(0001)-oriented β-Si₃N₄ with 6.0 NH₂ and 6.0 NH surface species per nm², band of the Hf-N stretch of NH2 bonded to Hf (the lower in wavenumber of 2 such; one mode per cell) at the reacting site after the step N-HfCl2(NH2)* + NH3 → N-HfCl(NH2)2* + HCl (earlier: HfCl4 binds at N-H and loses Cl as HCl, then NH3 replaces the grafted group's Cl with NH2, releasing HCl), 1.5 nm² cell; DFT-PBEsol (remark: the product may have lower forms); mean length of the bonds involved in the stretch 2.145 Å
O₂* → 2 O* on the Si-terminated (112) surface of tetragonal WSi₂ with 12.9 preadsorbed O atoms per nm², 1.24 nm² cell; harmonic transition-state theory on optB88-vdW//rev-vdW-DF2 (remark: the same calculation in rev-vdW-DF2 missed its lab check on clean surfaces' barriers; the surface itself rearranges; the layer rearranges into a higher form than its reference, and a lower one may exist; it may split as it lands; may include a further rebuilding of the surface); base-10 logarithm of the forward reaction rate constant in s⁻¹ at 200 °C 9.1; base-10 logarithm of the forward reaction rate constant in s⁻¹ at 300 °C 9.9; base-10 logarithm of the forward reaction rate constant in s⁻¹ at 400 °C 10.4
gallium zinc oxide (amorphous, 5 Ga per 1 Zn), Zn atom (bonded to 4 O at 1.86 to 2.06 Å), defect-free, quenched sample 4; DFT (r2SCAN) (remark: such values missed their lab check; a learned potential made the glass); ⁶⁷Zn NMR quadrupolar coupling parameter C_Q -28.6 MHz; η (EFG) 0.14
am-In₂O₃, O atom (bonded to 3 In; to 4 In without the defect; 3.35 Å from the defect) at an O vacancy holding one H (charge +1; as H on metal; the missing O was bonded to 4 In; nearest metals In at 2.3 Å, In at 2.4 Å, In at 2.5 Å, In at 2.6 Å and In at 3.5 Å); DFT (r2SCAN) (remark: not checked against measurements; a learned potential made the glass; without the cell's charged background, about 0.2 eV higher per unit of positive charge; with the core hole its sign may differ); initial-state oxygen 1s core-electron binding energy minus its mean value in the film without defects 0.17 eV; initial-state ΔBE(O 1s) vs. the same atom without the defect 0.21 eV
reaction Si(CH3)(N(CH3)2)* → SiN(CH3)2* + CH3* on W(110); RPBE//rev-vdW-DF2; activation energy from the adsorbed reactant 1.23 eV
wurtzite zinc monoxide, S-Na pair (S(O)–Na(Zn)), in its lowest form at each charge; DFT (r2SCAN) (remark: not checked against measurements); relaxation volume in charge state +1 with the Fermi level at the valence band maximum 17.5 Å3; trace of the relaxation volume tensor for q = +1, E_F at the CBM 19.2 Å3; formation energy shift per percent of tensile biaxial (001) strain, q = +1, at E_F = E_V -125 meV/%; lowest slope of formation energy vs. tensile strain among defect orientations, uniaxial stress along [100], charge +1, Fermi level at the valence band maximum -79 meV/%; max ∂E_form/∂ε for [100] uniaxial stress, tension positive, maximum taken over orientations, charge state q = +1, ε_F = VBM 33 meV/%
am-Ga₂O₃, Ga atom (neighbours O at 1.93, 1.96, 1.96, 2.01 and 2.23 Å; H at 1.64 Å; nearest metal Ga at 2.90 Å; 1.64 Å from the defect) at interstitial H (charge -1; as H on metal; nearest metals Ga at 1.6 Å, Ga at 2.0 Å, Ga at 2.7 Å, Ga at 2.9 Å and Ga at 2.9 Å); LAK on r2SCAN geometries (remark: such values missed their lab check; a learned potential made the glass; usually not the lowest form at this charge); C_Q(⁷¹Ga) 23.7 MHz; η (EFG) 0.83
reaction of TaI₅ with HBr to form TaBrI₄ and HI in the gas phase; PW6B95-D3(BJ)//ωB97X-D3(BJ) (remark: the same calculation in ωB97M-V missed its lab check on transition metals' reaction enthalpies); ΔH_rxn at 298 K -10.6 kJ/mol
gaseous Ge(OH)3, name: trihydroxogermanium; binary-encounter-Bethe (BEB) theory on G0W0 levels//ωB97X-D3(BJ) (remark: this method missed its lab check); maximum total electron-impact ionization cross section 9.20 Å²
one Sb adatom at the A step of Ru(0001), the step with a square microfacet; r2SCAN+rVV10 (remark: this method missed its lab check on barriers; the program warned about an electronic state; the slab's magnetism may be an artefact); descent saddle-point energy for the exchange mechanism, relative to the upper-edge adsorption site 0.841 eV; Ehrlich–Schwoebel barrier for exchange (step-descent saddle energy minus terrace saddle energy) 0.764 eV
m-hafnium(IV) oxide, Sc-Sc pair (Sc(Hf)–Sc(Hf)), charge -1, spin 1/2, about C1 symmetry, nucleus: O with 2 Hf at 2.01 to 2.03 Å and 1 Sc at 2.15 Å, 2.77 Å from the atom with the most spin; hybrid DFT (HSE06) (remark: this charge is never the stable one); ¹⁷O isotropic hyperfine coupling constant -2.63 MHz; ¹⁷O dipolar hyperfine coupling T (A∥ = a_iso + 2T) -3.70 MHz; nuclear quadrupole coupling constant of ¹⁷O 0.71 MHz; quadrupole asymmetry parameter 0.66; net unpaired spin inside the atomic Voronoi polyhedron 0.019 electrons; PAW-sphere p spin population of the atom 0.018 electrons
vapor-phase conversion of IrH(CO)₃ into IrH₂(CH₃)(CO)₃ via CH₄ oxidative addition; ωB97X-D3(BJ); q(Ir) (Hirshfeld, product) 0.05 e
cobalt metal in #225, interstitial O paired with Cu substituting for Co, 108-site supercell, 2.00 Å apart, sharing 4 host neighbours, O beside 5 Co; DFT (r2SCAN); minimum O-Co distance 1.88 Å
180° wall with an (010) wall plane in the polar o-phase (Pca2_1) of Hf₀.₈₅₇Y₀.₀₇₁Nb₀.₀₇₁O₂, with the tetragonal pattern reversed and the polar layers in register, which is locally Pbca, one random arrangement of 168 sites; r2SCAN+rVV10; mean bond distance around Hf atoms in the domain interior 2.146 Å; mean bond distance around Y atoms in the domain interior 2.274 Å; mean bond distance around Nb atoms in the domain interior 2.074 Å; average length of the bonds formed by Hf at the domain boundary 2.144 Å
otherwise clean adatom-terminated Ge(111)(2×2), reaction F* + H* → HF(g) (recombinative desorption) at an adatom and the nearest rest atom (Ge-F and Ge-H), 1.66 nm² cell; HSE06-D3(BJ)//r2SCAN+rVV10 (remark: r2SCAN+rVV10 missed its lab check on barriers); forward reaction barrier, E_a,fwd 1.46 eV; reverse activation energy from the adsorbed products 0.66 eV
gaseous PBr2, name: phosphorus dibromide; binary-encounter-Bethe (BEB) theory on G0W0 levels//ωB97X-D3(BJ) (remark: this method missed its lab check); maximum total electron-impact ionization cross section 12.3 Å²
adsorbed layer of O atoms on Ir(100), 1.19 nm² cell; rev-vdW-DF2; E_form per adsorbate (mean, 14.3 nm⁻², O₂(g) reference) -1.55 eV; E_form per adsorbate (mean, 15.9 nm⁻², O₂(g) reference) -1.25 eV
α-aluminum(III) oxide, vanadium at the Al position, charge +2, no free-carrier scattering, 1e20 defects/cm³, averaged over directions; r2SCAN + T-matrix and Boltzmann transport (remark: this method missed its lab check on dopants that give free carriers); lattice thermal conductivity κ_L at 300 K in the mass-only approximation for defect scattering 37.2 W m⁻¹ K⁻¹
hydroxylated anatase TiO₂(001) at a terminal OH coverage of 4.7 nm⁻², surface O atom (bonded to H and 2 Ti; 1.2 Å below the adsorbate-free surface's top heavy atom) beside intact adsorbed MoF6, coverage 0.78 per nm²; HSE06 ΔSCF on r2SCAN+rVV10 geometries (remark: its lab check passed, but had no case like this; the real surface's full reconstruction is left out; at best metastable, as a reacted form is lower); O 1s core ionization energy (relative to the vacuum level of the surface with no adsorbate, calibrated using one experimental peak) 537.29 eV; ΔBE(O 1s) vs. the substrate peak 1.53 eV
indium zinc oxide (amorphous, 1 In per 3 Zn), Zn atom (bonded to 3 O; to 4 O without the defect; 2.61 Å from the defect) at an O vacancy holding one H (charge +1; as H on metal; the missing O was bonded to 3 In and 1 Zn; nearest metals In at 2.0 Å, In at 2.3 Å, Zn at 2.6 Å, In at 2.7 Å and In at 3.6 Å); LAK on r2SCAN geometries (remark: such values missed their lab check; a learned potential made the glass); ⁶⁷Zn NMR quadrupolar coupling parameter C_Q 38.5 MHz
excess nitrogen atom in a-Ta₄N, mean over cells; r2SCAN on a learned potential's geometries (remark: a learned potential made the glass; too high, as those sites weren't relaxed in DFT); median site energy of the other sites relative to the most stable site 1.61 eV
Au_Nb in a-NbN, mean over sites; DFT (r2SCAN) (remark: not checked against measurements; a learned potential made the glass; only 1 site gave a value; sites were chosen for an easy hop of the host's atom); migration energy for exchange with a neighbouring Nb vacancy 0.23 eV
aluminium trifluoride, Al knock-on, α-AlF3 structure, bonded to 6 F, 176-atom cell at 0 K, kicked along [1 -0.14 -0.86 -0.18], 22° from pointing at a bonded neighbour, on a line that passes 0.5 Å from the F atom 4.1 Å ahead, one trajectory after a recoil of 56.3 eV; PBEsol on r2SCAN geometries (remark: not checked against measurements); trajectory maximum of E_pot − E_pot(perfect crystal) 34.69 eV
In-Ga-Zn oxide (amorphous, 2:1:3 metal atomic ratio), O atom (bonded to 1 In, 1 Ga and 2 Zn at 1.94 to 2.27 Å), defect-free, quenched sample 6; DFT (r2SCAN) (remark: such values missed their lab check; a learned potential made the glass; the sign means little, as η is near 1); ¹⁷O QCC (C_Q) 1.97 MHz; η (EFG) 0.96
second transition state in the aqueous cleavage of the Sn-O bond of Sn(OH)3-OIn(OH)2(H2O) (a cluster model of an oxide of In, Ga, Zn or Sn, such as IGZO or ITO) by oxalic acid, 3 further explicit waters, etchant at 1 mol/L, a path on which the metal first binds the new group; at this point: Sn-O breaks and H transfer; B3LYP-D4/C-PCM; Sn(central)–O(leaving) bond length 2.988 Å; imaginary frequency (absolute value) 125 1/cm
W monomer on bare NiAl(110); rev-vdW-DF2 (remark: the same calculation in r2SCAN+rVV10 missed its lab check on metal adatoms); adatom adsorption energy, E_ads = E(slab+atom) − E(slab) − E(atom) -4.803 eV
monoclinic zirconium(IV) oxide in #14, S at the O position (S(O)), charge +3, spin 1/2, on the O site with 3 Zr at a mean 2.09 Å, about C1 symmetry, nucleus: Zr with 6 O at 2.03 to 2.30 Å and 1 S at 2.98 Å, 2.98 Å from the atom with the most spin; hybrid DFT (HSE06) (remark: this charge is never the stable one); ⁹¹Zr quadrupole coupling constant C_Q -62.8 MHz; quadrupole asymmetry parameter 0.63; net unpaired spin inside the atomic Voronoi polyhedron 0.025 electrons; atomic s spin population ρ_s (PAW sphere) 0.001 electrons; PAW-sphere p spin population of the atom 0.002 electrons; N_d↑ − N_d↓ in the atom's PAW sphere 0.006 electrons
Rh(CH₂CHCH₂)(CO)₂* + H* → Rh(CO)₂* + CH₃CHCH₂* on Rh(211) (11.2 H/nm² precoverage), 1.07 nm² cell; RPBE//rev-vdW-DF2 (remark: the layer rearranges into a higher form than its reference, and a lower one may exist; the barrier may be too low, as DFT didn't follow the whole path; DFT didn't follow the whole path); activation energy relative to the separately adsorbed reactants 0.78 eV
clean (110)-oriented InP surface, C atom (bonded to 3 H and N; one of 2 alike) of intact adsorbed SiMe3(NMe2), coverage 0.68 per nm²; r2SCAN on r2SCAN+rVV10 geometries; net Bader charge of the carbon atom in the ground state 0.33 e; Bader charge on core-ionised C, counting the hole's positive charge -0.81 e; adsorbate's uptake of Bader electrons in response to core ionisation (overstates the charge transfer) 0.16; range of initial-state C 1s core-level shifts among like atoms (max − min) 0.11 eV
bare 2×2-reconstructed Si(111) containing adatoms and rest atoms, following fluorine adsorption to 10.4 × 10¹⁴ cm⁻², removal of one surface atom as SiF2(g), 1.53 nm² cell; RPBE//r2SCAN+rVV10 (remark: not checked against measurements; a rebuilt layer, which a real surface needn't reach; an upper bound); lowest removal energy found among the sites, with any ligands supplied by the surface 1.45 eV
regular As-As bond with added 2 F near the interface of Al₂O₃ on As-terminated GaAs(001), 1.0 Å into the GaAs from interface 1, the upper As-terminated (001) face of GaAs against Al2O3; DFT (r2SCAN) (remark: one site in one model; the passivant doesn't stay bonded at the defect; the defect moves or rebonds away from this site; not checked against measurements); binding energy (positive if bound) relative to 2 separate atoms of interstitial F 8.9 Å into the GaAs (Fermi level at the VBM of GaAs) 5.40 eV; binding energy (positive if bound) relative to 2 separate atoms of interstitial F 8.9 Å into the GaAs (Fermi level at mid-gap of GaAs) 5.40 eV; binding energy (positive if bound) relative to 2 separate atoms of interstitial F 8.9 Å into the GaAs (Fermi level at the CBM of GaAs) 5.40 eV
platinum at the coincidence interface joining Ru(0001) to β-Si₃N₄(0001), one solute atom per 1.58 nm², matched at 25:3 surface cells, rotated by 30°, Si3N4 strained by 2.6% and 2.6%; DFT (r2SCAN) (remark: this method missed its lab check; an idealized interface, with no sites tried inside the Si3N4; the fracture surfaces are metastable; includes a transfer of charge that parted faces wouldn't have); Rice-Wang change in cleavage work per impurity atom (negative when embrittling), impurity left on the Si₃N₄ side of the cleaved interface 1.50 eV; change in work of separation per unit area, solute on the Si₃N₄ fracture surface 0.15 J/m2